Simulation summary

Calculations on neutral palladium on the silver site in AlAgPdPt in P4mm (32-atom supercell) with DFT-HSE06 yield a near-Fermi-level density of states (DOS, window half-width ≈ 0.4 eV) of 0.228 states/eV per atom.

With MS-B86bl, we obtain for boron replacing carbon in NaCN4H3O in Pmma (1 out of 4) (remark: doubtful: it includes the strain energy of another functional's geometry) a substitution energy E_sub of 1.22 eV.

With DFT-PBEsol, we obtain for neutral germanium on the palladium site in Ni2PdWGe2 in P4mm (24-atom supercell, referenced to the pure elements) an E_form of 1.22 eV.

With HSEsol, we obtain for a nanosheet of GaInS2Se in Cmc2_1 (number of layers: 1) a valence band maximum below the vacuum level of 7.25 eV.

With DFT-HSE06, we obtain for a neutral missing chlorine atom in MnN4H8Cl2 in C2/m (45-atom supercell) an avg. 1NN radial relaxation around the defect (+ outward, − inward) of 0.019 Å and a displacement d_max of the most displaced host atom of 0.149 Å.

Calculations on the NbCaO3(11-20) surface in R3c (d_slab = 8.3 Å) with DFT-r2SCAN yield an avg. NN distance rNN of 2.022 Å, a film thickness t from the outermost nuclear positions of 7.500 Å and a minimum interatomic distance of 1.860 Å.

With PET-OMat-S (machine-learned potential), we obtain for Hg4CdSeS3Te in C222 a formation energy of -0.22 eV per atom.

With DFT-HSE06, we obtain for magnesium replacing indium in In3Au2PtSc3 in P31m (1 out of 9) a substitution energy E_sub of 0.46 eV.

Calculations on a nanosheet of MnTeMoO6 with DFT-r2SCAN yield an electron affinity χ of 4.77 eV.

With N12, we obtain for I substituting for Br (next to 2 Th) in a sheet of SrThBr6 (1 in 24) (remark: doubtful: it includes the strain energy of another functional's geometry) a substitution energy E_sub of 0.65 eV.

With rev-vdW-DF2, we obtain for Sb substituting for As (site 3 of 4) in In2Al5P3As4 in R3m (1 in 12) (remark: doubtful: it includes the strain energy of another functional's geometry) a substitution energy E_sub of 0.69 eV.

Calculations on copper replacing tantalum (site 2 of 2) in 4Hb-TaSe2 (1 out of 12) with optB88-vdW yield a near-Fermi-level density of states (DOS, window half-width ≈ 0.4 eV) of 0.582 states/eV per atom.

Calculations on a nanosheet of InTl5S4 in C2/m (2-layer slab) with rev-vdW-DF2 yield an energy of cleavage of 0.35 J/m^2.

Calculations on the In5Hf4Mg(101) surface in P4/mmm (d_slab = 12.2 Å) with DFT-r2SCAN yield an electron work function of 3.71 eV.

With DFT-r2SCAN, we obtain for Nb4Au in C2/m a volume of 17.8 Å³/atom.

Calculations on V3NbO8 in Pm with DFT-HSE06 (remark: doubtful: it includes the strain energy of another functional's geometry) yield a mixing enthalpy with respect to Pnma VO2 and Pnma NbO2 of -99.36 meV per atom.